First-principles data

Task: estimate the r2SCAN result for Li8Cu3Co2O10 in Cm.
Answer: magnetic moment 0.0 μ_B/atom

Task: estimate the PBEsol result for CuMn4O8 in R-3m (on the lattice of LiMn4O8).
Answer: magnetic moment 0.8 μ_B/atom

Q: What does WC give for CsCl-type PtMn (remark: not the ground state)?
A: The magnetic moment is 2.2 μ_B/atom.

Task: estimate the r2SCAN result for Li3AgMn2F12 in P-3.
Answer: magnetic moment 0.3 μ_B/atom